DFT results

At the DD-r²SCAN level, a nearest-neighbor Hf_Al–V_O pair in sapphire (aluminum(III) oxide) (ground-state configuration in each charge state) (remark: not checked against measurements) shows a relaxation volume (charge +1, Fermi level at the valence band top) of 6.5 Å³, a relaxation volume (charge +1, Fermi level at the conduction band bottom) of 14.5 Å³, a slope of the formation energy with tensile biaxial strain in the (001) plane (charge +1, Fermi level at the valence band top) of -141 meV/%, a slope of the formation energy with tensile strain under uniaxial stress along [100] (charge +1, Fermi level at the valence band top, minimum over orientations) of -54 meV/% and a slope of the formation energy with tensile strain under uniaxial stress along [100] (charge +1, Fermi level at the valence band top, maximum over orientations) of -46 meV/%.